{"formula": "Pb2O3 (lead sesquioxide)", "sg": "Cmcm, no. 63", "xc": "LDA", "calculated minimum direct band gap [eV]": 0.906}
{"formula": "Al2Ga2InSb5", "sg": "Imm2, no. 44", "case": "at 6 GPa", "xc": "PBE+D3(BJ)", "calculated minimum direct band gap [eV]": 0.659}